| Crystal | Case | Functional | Remark | Stable charge state at the Si VBM [e] | Equilibrium charge state at EF = EC in Si [e] |
|---|---|---|---|---|---|
| N vacancy with added S near the Si3N4/Si(001) interface | 0.1 Å into the Si from interface 1 | TASK | one site in one model; shallow levels aren't counted | 1 | 0.00 |
| Si dangling bond (backed by three Si) near the interface of HfO2/nitrided SiO2 on Si(001) | 0.5 Å into the Si from interface 4, the lower (001) face of Si against SiO2 | DFT (r2SCAN) | one site in one model; shallow levels aren't counted | 0.00 | -1 |